First-principles data

According to r2SCAN, a S dopant on a Br site (SBr) in AuBr (gold bromide) (space group P42/ncm) (+1.2% biaxial strain in the (001) plane, 1/16 doping) (remark: doubtful: it includes the strain energy of another functional's geometry) has a substitution energy of 1.09 eV.

At the PET-OMat-S (machine-learned potential) level, a Zn dopant on a Mn site (ZnMn) in MnPS3 (space group C2/m) (substituted fraction x = 1/6) (remark: doubtful: it includes the strain energy of another functional's geometry) shows a substitution energy of -0.05 eV.

At the SevenNet-0 (machine-learned potential) level, an Ag dopant on a Mg site (AgMg) (site 2 of 3) in intermetallic Mg7Li (space group P-6m2) (substituted fraction x = 1/21) shows a substitution energy of -0.38 eV.

At the PET-OMat-S+D3(BJ) (machine-learned potential) level, Sr substituting for Na (11-fold site) in hexagonal Na3Sb (space group P63/mmc) (1 in 18) shows a substitution energy of -0.37 eV.

According to WC, an In dopant on a Zn site (InZn) in MgZn2Te3 (magnesium zinc telluride) (space group Imm2) (substituted fraction x = 1/10) (remark: doubtful: it includes the strain energy of another functional's geometry) has a substitution energy of 0.82 eV.

At the r2SCAN level, a Pb dopant on an Al site (PbAl) (next to 6 Al and 6 Ti) in HfGa2-type TiAl2 (substituted fraction x = 1/16) (remark: doubtful: it includes the strain energy of another functional's geometry) shows a substitution energy of 1.73 eV.

At the PET-OMAD-S (machine-learned potential) level, a Rb dopant on a Cs site (RbCs) in CsK3Cl4 (cesium potassium chloride) (space group C2/m) (substituted fraction x = 1/4) shows a substitution energy of 0.01 eV.

According to rev-vdW-DF2, a Zn dopant on an Al site (ZnAl) (next to 8 Al and 4 Nb) in intermetallic TiNbAl6 (space group P4/mmm) (substituted fraction x = 1/24) (remark: doubtful: it includes the strain energy of another functional's geometry) has a substitution energy of 0.48 eV.